Simulation summary

formula	symmetry	case	functional	remark	result	measured
Cu2ZnSiS2Se2	Fmm2	(001)-plane biaxial strain: -2%	HSE	-	lowest optical phonon at the zone centre (negative if imaginary) 71.83 cm⁻¹	-
Zn2Al3	R-3m	-	BLYP	-	lowest optical phonon at the zone centre (negative if imaginary) 57.73 cm⁻¹	-
BeHgMg2Te4	R3m	-	GGA-PBEsol	-	lowest optical phonon at the zone centre (negative if imaginary) 20.32 cm⁻¹	-
PbVO2H	P4/mmm	-	BLYP	not the ground state	lowest optical phonon at the zone centre (negative if imaginary) -46.98 cm⁻¹	-
AlB2-type NbB2	P6/mmm	under biaxial strain of +1.6% in the (10-10) plane, other dimensions fixed	GGA-PBEsol	-	lowest optical phonon at the zone centre (negative if imaginary) 399.6 cm⁻¹	-
Sr2Ir2AlSi (strontium iridium aluminum silicide)	P4mm	-	MACE-MPA-0 (machine-learned potential)	-	lowest optical phonon at the zone centre (negative if imaginary) 88.15 cm⁻¹	-
Ti2S	P63/mmc	-	MACE-MPA-0 (machine-learned potential)	-	lowest optical phonon at the zone centre (negative if imaginary) 97.60 cm⁻¹	-
B19 WIr	Pmma	under biaxial strain of +1.5% in the (100) plane, other dimensions fixed	GGA-PBEsol	-	lowest optical phonon at the zone centre (negative if imaginary) 96.76 cm⁻¹	-
FrGaO2 (francium gallium oxide)	I-42d	(001)-plane biaxial strain: -2.4%	r2SCAN+D3(BJ)-ATM	-	lowest optical phonon at the zone centre (negative if imaginary) 25.90 cm⁻¹; mean electronic relative permittivity 3.533; long-wavelength refractive index (mean over directions) 1.880; birefringence (extraordinary less ordinary index) -0.002	-
intermetallic ScPt6In	P4/mmm	-	PET-OMat-S (machine-learned potential)	-	lowest optical phonon at the zone centre (negative if imaginary) 73.31 cm⁻¹	-
KScPo2	P6_3/mmc	-	r²SCAN	-	lowest optical phonon at the zone centre (negative if imaginary) 24.12 cm⁻¹; mean electronic relative permittivity 8.308; long-wavelength refractive index (mean over directions) 2.882	-
NiW3B4	Cm	+1.8% shear strain between [100] and [010]	MACE-MPA-0 (machine-learned potential)	-	lowest optical phonon at the zone centre (negative if imaginary) 80.83 cm⁻¹	-
InGa3As2Sb2	R3m	(11-20)-plane biaxial strain: -3%	PET-OMat-S (machine-learned potential)	-	lowest optical phonon at the zone centre (negative if imaginary) 22.38 cm⁻¹	-
intermetallic TaAu	P4/nmm	uniaxial strain ε = -2.4% along [100]	GGA-PBEsol	-	lowest optical phonon at the zone centre (negative if imaginary) 48.88 cm⁻¹	-
Cu2Sc2SeSTe2	C2	-	GGA-PBEsol	-	lowest optical phonon at the zone centre (negative if imaginary) 62.64 cm⁻¹	-
Hf2PtSe3STe2	Cm	+3% biaxial strain in the (001) plane	r2SCAN+D3(BJ)	-	lowest optical phonon at the zone centre (negative if imaginary) 46.86 cm⁻¹	-
CsKSe (cesium potassium selenide)	P4_2/mmc	-	GGA-PBEsol	-	lowest optical phonon at the zone centre (negative if imaginary) 48.34 cm⁻¹; mean electronic relative permittivity 3.559; long-wavelength refractive index (mean over directions) 1.887	-
Cd2HgZnTe4	P3m1	+6.75% shear strain between [0001] and [11-20]	Stillinger-Weber (force field)	-	lowest optical phonon at the zone centre (negative if imaginary) 31.39 cm⁻¹	-
NaO3 (sodium oxide)	P2_1	pressure: 5 GPa	r²SCAN	doubtful: the cell's symmetry or starting geometry may have kept it from a lower structure	lowest optical phonon at the zone centre (negative if imaginary) 86.79 cm⁻¹	-
BaAg2Ge2 (barium silver germanide)	I4/mmm	-	r²SCAN	-	lowest optical phonon at the zone centre (negative if imaginary) 46.09 cm⁻¹	-
TeO2	C2/c	-	BEEF-vdW	doubtful: it relaxed to a cell whose proportions differ from the given one's by over 8%	lowest optical phonon at the zone centre (negative if imaginary) 109.8 cm⁻¹	-
SrCa5S6 (strontium calcium sulfide)	C2/m	-	GGA-PBEsol	-	lowest optical phonon at the zone centre (negative if imaginary) 124.5 cm⁻¹; mean electronic relative permittivity 5.148; mean lattice thermal conductivity at 300 K 9.549 W/(m K); mean lattice thermal conductivity at 300 K with a single isotope of each element 9.802 W/(m K); long-wavelength refractive index (mean over directions) 2.269	-
TeSbBr	P3m1	-	PET-OMat-S+D3(BJ) (machine-learned potential)	-	lowest optical phonon at the zone centre (negative if imaginary) 79.45 cm⁻¹; mean lattice thermal conductivity at 300 K 2.094 W/(m K); lattice thermal conductivity across the c axis at 300 K 2.727 W/(m K); lattice thermal conductivity along the c axis at 300 K 0.827 W/(m K); mean lattice thermal conductivity at 300 K with a single isotope of each element 2.108 W/(m K)	-
MgSc2Se (magnesium scandium selenide)	R-3m	-	r²SCAN	-	lowest optical phonon at the zone centre (negative if imaginary) 149.6 cm⁻¹; resistivity from phonons at 300 K (in the basal plane) 41.03 μΩ cm; resistivity from phonons at 300 K (along c) 36.05 μΩ cm; electron-phonon coupling constant λ 0.372; electrons' mean free path at 300 K 4.742 nm	-
laitakarite (Bi4Se3)	-	-	GFN1-xTB (tight binding)	-	lowest optical phonon at the zone centre (negative if imaginary) 26.74 cm⁻¹	-
intermetallic TiCuAl	Imma	-	GGA-PBEsol	-	lowest optical phonon at the zone centre (negative if imaginary) 108.9 cm⁻¹	-
intermetallic HfAuIn	F-43m	-	PET-OMAD-S (machine-learned potential)	-	lowest optical phonon at the zone centre (negative if imaginary) 139.6 cm⁻¹	-
AlN (aluminum nitride)	F-43m	uniaxial strain ε = -3% along [110]	GGA-PBEsol	-	lowest optical phonon at the zone centre (negative if imaginary) 652.8 cm⁻¹; mean electronic relative permittivity 4.634; long-wavelength refractive index (mean over directions) 2.153	unstrained AlN (wurtzite, P63mc): refractive index 2.15 (300 K, infrared); unstrained AlN (zinc blende, F-43m): electronic permittivity 4.2
CdZn4SeTe4	R3m	(10-10)-plane biaxial strain: -2.4%	r²SCAN	-	lowest optical phonon at the zone centre (negative if imaginary) 23.62 cm⁻¹	-
27R-SiC	R3m	+3% uniaxial strain along [1-100]	non-SCC DFTB (tight binding)	-	lowest optical phonon at the zone centre (negative if imaginary) 94.74 cm⁻¹	-
Sc2NbB6 (scandium niobium boride)	P6/mmm	-	GGA-PBEsol	-	lowest optical phonon at the zone centre (negative if imaginary) 278.5 cm⁻¹; resistivity from phonons at 300 K (in the basal plane) 7.336 μΩ cm; resistivity from phonons at 300 K (along c) 8.902 μΩ cm; electron-phonon coupling constant λ 0.219; electrons' mean free path at 300 K 19.98 nm	-
intermetallic ZrAgGa2	P4/mmm	-	GGA-PBEsol	-	lowest optical phonon at the zone centre (negative if imaginary) 94.99 cm⁻¹	-